## Ta6MoFe intermetallic (space group Pm-3, cubic)
DFT (r2SCAN) results
weighted surface energy of the Wulff shape: 2.716 J m-2
Wulff shape flatness: 1
particle elongation (Gibbs–Wulff construction): 1
ECS sphericity: 0.98
formation energy of a 5 nm nanoparticle: 0.374 eV per atom

## DyAgTe2 (space group P-421m)
a search for surface states (r²SCAN+rVV10) results
remark: 4f levels left out
computed intrusion of empty surface bands into the bulk gap: 0.00 eV
computed band gap narrowing due to occupied surface states: 0.00 eV
computed total in-gap energy width of surface states: 0.00 eV

## zirconium vanadium selenide (ZrV2Se4) (space group C2/m, monoclinic)
r²SCAN+rVV10 results
highest magnetic moment on any atom: 2.20 μ_B
μ0M: 0.00 T
magnitude of the spin polarisation of the Fermi-level density of states: 0.00 %
E(lowest non-FM order) − E(FM): -129 meV per magnetic atom

## silver bismuth oxide (Ag2BiO3) (space group Pnn2, orthorhombic)
DFT (r2SCAN) results
net spin moment: 0.00 Bohr magnetons per atom